Computed values

1. orthorhombic Ba5As2O2 [Ima2]: r2SCAN+rVV10 rigidity modulus 17 GPa, modulus of elasticity 46 GPa
2. Ti3NbIn2 [Cmmm]: RPBE (remark: −2.98 eV on another face) RPBE ΔE_ads(*N) -2.60 eV
3. monoclinic Ca7ZnSc16Se32 [C2/m], (2 2 -1) facet: DFT-r2SCAN surface energy per unit area 0.41 J m-2
4. L12 HoAl3: RPBE (remark: −1.44 eV on another face) OH adsorption energy (RPBE) -1.22 eV
5. hexagonal LaMg3Ag2 [P6/mmm]: DFT-r2SCAN V/N 23.1 Å3/atom
6. monoclinic BaPb2O2Te [P21/m]: DFT-HSE06 theoretical minimum direct band gap 2.31 eV, theoretical band gap in the presence of spin-orbit coupling 1.97 eV
7. LiAg3In [R-3m]: DFT-r2SCAN incompressibility 70 GPa
8. Bi3AsTe6 [R3m]: vdW-DF-cx formation energy from the elements -0.15 eV per atom
9. tetragonal rutile SnO2, boron at an interstitial site: DFT-r2SCAN relaxation volume of one B interstitial 26.3 Å^3, B-induced change in net cell magnetic moment (one atom added) 0.00 μ_B
10. monoclinic Lu15ScO16Se8 [Cm]: r2SCANh formation energy from the elements -3.38 eV per atom
11. ScGa3N4 [Cm]: DFT-r2SCAN formation energy from the elements -0.88 eV per atom
12. tetragonal Li2AlBO4 [I-4]: DFT-r2SCAN mass per unit volume 2.79 g/cm3, signed distance to the hull of all other phases (positive above) 41 meV per atom, energy of cohesion 5.76 eV per atom
13. NaIn7Nb8F48 [R-3]: DFT-r2SCAN mass per unit volume 3.40 g/cm3, signed distance to the hull of all other phases (positive above) 23 meV per atom, energy of cohesion 4.77 eV per atom
14. triclinic AgZn3GaSe5 [P1]: r2SCAN+rVV10 incompressibility 64 GPa
15. Cs3LaF6 [C2/m]: DD-r2SCANH with spin-orbit coupling theoretical bandgap energy 10.72 eV
16. α-Zr(SO4)2: G₀W₀@r2SCAN, before the exciton theoretical G0W0 band gap without excitonic effects 6.70 eV